formula; case; theory; remark; isotropic component of the ¹⁷⁷Hf hyperfine tensor [MHz]; axial part (A∥ − A_iso)/2 of the ¹⁷⁷Hf hyperfine tensor [MHz]
baddeleyite-type HfO2; W_Hf–H_i, charge +1, spin 1, about C1 symmetry, nucleus: Hf with 7 O at 2.04 to 2.25 Å, 3.36 Å from the atom with the most spin, the higher in isotropic coupling's size of 2 such; r2SCAN on HSE06 geometries; "hardly checked against measurements for such a metal; the isotropic part lacks core polarization"; 9.62; 0.31